* adsorbate-free m-HfO2(-111), ligand transfer O* + Hhfac → O-H* + hfac*, which hands hfac to a top Hf atom (originally bonded to 6 O), 1.31 nm² cell: r2SCAN+rVV10 length of the new O-Hf bond in the product 2.23 Å, length of the new H-O bond in the product 0.97 Å